Simulation summary

At the RPBE ΔSCF on r2SCAN+rVV10 geometries level, a Cl atom (bonded to Hf, and to Mo of the surface; one of 3 alike) of intact adsorbed HfCl4 on pristine Mo(110) (θ = 0.89 nm⁻²) (remark: not checked against measurements) shows a core-level Cl 2p3/2 binding-energy shift (relative to Cl bonded to Hf in gaseous HfCl4, after adding the adsorbate-free surface's work function) of -2.50 eV.
According to harmonic transition-state theory on r2SCAN+rVV10//rev-vdW-DF2, the decomposition of surface-bound CHCHCHCCHO to surface-bound CCHCHCCHO and hydrogen adatom on Ir(111) (remark: the same calculation in rev-vdW-DF2 missed its lab check on barriers) has a log10 of the forward rate constant in s⁻¹ (200 °C) of 8.7, a log10 of the forward rate constant in s⁻¹ (300 °C) of 9.5, a log10 of the forward rate constant in s⁻¹ (400 °C) of 10.2 and a log10 of the backward rate constant in s⁻¹ (300 °C, per site at unit coverages) of 7.4.